Computed values

Compound	Symmetry	System	Theory	Remark	Result
amorphous In-Ga-Zn oxide (In:Ga:Zn = 5:1:6)	-	Zn atom (bonded to 3 O; to 4 O without the defect; 3.60 Å from the defect) at interstitial H (charge -1; as a hydroxyl; nearest metals Zn at 2.3 Å, In at 2.5 Å, Ga at 2.8 Å, In at 3.0 Å and Zn at 3.2 Å)	LAK on r2SCAN geometries	such values missed their lab check; a learned potential made the glass; it may ionize in a larger cell; metals trap two of the electrons, and in HSE06 such forms are almost never as stable as charge +1; includes a lasting rearrangement of the glass	zinc-67 quadrupolar coupling C_Q 56.0 MHz
ZnO	-	In-N pair (In_Zn–N_O), most stable geometry for each charge state	DFT-HSE06	not checked against measurements	formation energy relative to the unstrained crystal at -1.5% hydrostatic volume strain, defect charge 0 105 meV; formation energy relative to the unstrained crystal at +1.5% hydrostatic volume strain, defect charge 0 -101 meV; ΔE_form (-2% biaxial strain, (001) plane, q = 0) 161 meV; ΔE_form (+2% biaxial strain, (001) plane, q = 0) -157 meV; formation enthalpy change of the defect in charge state 0 with uniaxial loading along [100] to -1% strain, preferred orientation 22 meV; formation enthalpy change of the defect in charge state 0 with uniaxial loading along [100] to +1% strain, preferred orientation -22 meV
hydroxylated monoclinic HfO2(001), with 7.6 bridging OH per nm²	-	band of the O-H stretch of hydrogen-bonded OH bonded to two Hf (4 modes per cell), 1.1 nm² cell	DFT-PBEsol	-	average interatomic distance in the bonds that stretch 1.002 angstrom
near-interface hydrogen interstitial in a-Al2O3/ML-WSe2	-	0.4 Å from interface 2 on the monolayer WSe2 side, q = +1: bonded to 1 O, q = -1: bonded to 1 Al	TASK	one site in one model; shallow levels aren't counted; includes a wider rearrangement of the stack; its depth differs with its charge	energetically favored charge state with E_F at the top of the valence band of monolayer WSe2 1 e; thermodynamically stable charge state q at E_F = E_c of monolayer WSe2 -1 e
LiF(100) surface	-	ligand transfer F* + ZrCl4 → Cl* + ZrFCl3, which hands Cl to a top Li atom (originally bonded to 5 F), surface area of 1.18 nm² per cell	HSE06-D3(BJ)//r2SCAN+rVV10	not checked against measurements	E_ads of the reactant prior to reaction (more negative = stronger binding) -1.30 eV; overall reaction energy, separated reactants to separated products -0.03 eV
amorphous In-Ga-Zn oxide (In:Ga:Zn = 1:1:2)	-	Zn atom (bonded to 4 O; 2.46 Å from the defect) at interstitial H (charge -1; as a hydroxyl; nearest metals Ga at 2.3 Å, Zn at 2.5 Å, Ga at 2.5 Å, Ga at 2.8 Å and Zn at 3.0 Å)	DFT-r2SCAN	such values missed their lab check; a learned potential made the glass; metals trap two of the electrons, and in HSE06 such forms are almost never as stable as charge +1; includes a lasting rearrangement of the glass	zinc-67 quadrupolar coupling C_Q 9.2 MHz; quadrupolar asymmetry 0.30
interstitial O in amorphous In-Ga-Zn oxide (In:Ga:Zn = 1:3:2)	-	at a site where it rests at charge 0 as a peroxide ion, with O bonded to Ga at 1.92 Å, Zn at 2.12 Å, and O bonded to Ga at 1.89 Å, Zn at 2.00 Å	DD-PBE0	a learned potential made the glass; not checked against measurements, and a related check on crystals missed; a single hole may be bound too weakly; one site in one model; includes a lasting rearrangement of the glass	E_CBM - E(−/2−) 2.03 eV; E(−/2−) - E_VBM 1.92 eV
W2C	P-31m	Mn substitutional on W, element-rich limits at μ_i = μ_i(pure element) or where a vacancy formation energy reaches zero, other compounds neglected	PBEsol on r2SCAN geometries	not checked against measurements	dissolution energy of Mn from bulk Mn (W-rich) 0.20 eV; dissolution energy of Mn from bulk Mn (C-rich) 0.10 eV
wurtzite AlN with Mg on 25% of the cation sites and Sn on 25% of the cation sites	-	stress-free, one quasi-random Al24Mg12Sn12N48 cell, uniform polarization reversal through the layered hexagonal structure	DFT-r2SCAN	the same calculation in r2SCAN+rVV10 missed its lab check; real films switch at far lower fields	ideal coercive field from the steepest point of the switching energy profile, forward 25.3 MV/cm; homogeneous-switching coercive field from the path's steepest slope, backward 24.3 MV/cm
As dangling bond (backed by two Ga) with Se in place of the As near the interface of Al2O3 on As-terminated GaAs(001)	-	0.7 Å deep in GaAs, interface 1, top As-terminated GaAs(001)/Al2O3 interface	DFT-HSE06	one site in one model; a metastable level; the carrier is trapped on other atoms nearby; this method missed its lab check	(+2/+1) charge transition level above the VBM of GaAs 0.02 eV
HfO2/SiO2 on strained Si0.5Ge0.5(001) with the in-plane lattice constant of Si	-	Ge atom (bonded to 3 Si at 2.37 to 2.40 Å and 1 Ge at 2.40 Å; 6.1 Å from the defect's centre; 7.4 Å into the Si0.5Ge0.5 from the Si0.5Ge0.5/SiO2 interface at the channel's upper face) at interstitial H (charge -1; 7.2 Å into the Si0.5Ge0.5 from the Si0.5Ge0.5/SiO2 interface at the channel's upper face) in a stack	r2SCAN ΔSCF on HSE06 geometries	atoms' shifts narrowly missed their lab check; one small model of the interface; the alloy is an ordered stand-in	Ge 2p binding energy shift referenced to the average in the interior of defect-free Si0.5Ge0.5 -0.18 eV
Sc(Me-amd)Cp2 adsorbed on Al/Sc-terminated Al3Sc(111) precovered with 15.3 Al per nm²	-	2.03 nm² cell, Me-amd: N,N'-dimethylacetamidinate	r2SCAN+rVV10//rev-vdW-DF2	the same calculation in rev-vdW-DF2 missed its lab check on clean surfaces; the surface itself rearranges; the layer rearranges into a higher form than its reference, and a lower one may exist	adsorption energy E_ads (negative = bound) -0.81 eV
bare Si(001) slab with 2×1 surface periodicity	-	reaction GeH3C4H9(g) → GeH2C4H9* + H* (dissociative adsorption) at neighbouring atoms of two dimers in one row (bare Si and bare Si), in-plane supercell area of 2.36 nm²	r2SCAN+rVV10	-	Δμ_z per cell at the TS relative to the surface before reaction (z along the outward normal) 0.48 e Å; Hirshfeld atomic charge q of the Ge reaction center at the transition state 0.30 e; Hirshfeld atomic charge q of the H reaction center at the transition state -0.07 e
a-In–Ga–Zn–O with cation ratio In:Ga:Zn = 2:1:3	-	O atom (bonded to 1 In and 3 Zn; to 2 In and 2 Zn without the defect; 3.73 Å from the defect) at an O vacancy holding one H (charge -1; as H on metal; the missing O was bonded to 3 In and 1 Zn; nearest metals In at 2.0 Å, In at 2.1 Å, Zn at 2.4 Å, Zn at 3.2 Å and Zn at 3.2 Å)	DFT-r2SCAN	such values missed their lab check; a learned potential made the glass; it may ionize in a larger cell; metals trap two of the electrons, and in HSE06 such forms are almost never as stable as charge +1; includes a lasting rearrangement of the glass	¹⁷O C_Q -1.72 MHz; quadrupolar asymmetry 0.54
the reaction MoCp(CO)2(NO)* + O* → MoCp(CO)(NO)* + CO2* on Mo(110) precovered with 11.4 O per nm²	-	1.75 nm² cell	harmonic transition-state theory on rev-vdW-DF2	this method missed its lab check on clean surfaces' barriers; the layer rearranges into a higher form than its reference, and a lower one may exist; the layer rearranges into a lower form than its reference; the layer has a lower arrangement that the search missed; may be too fast, as any rise to the separated fragments isn't counted	log10 k_fwd (s⁻¹ per site, unit coverages) at 200 °C -9.7; log10 k_fwd (s⁻¹ per site, unit coverages) at 300 °C -5.6; log10 k_fwd (s⁻¹ per site, unit coverages) at 400 °C -2.7
surface reaction SiF4_ads → SiF3_ads + F_ads on single-crystal Pt(111)	-	-	rev-vdW-DF2	not checked against measurements	ΔE_rxn (species adsorbed separately) 0.99 eV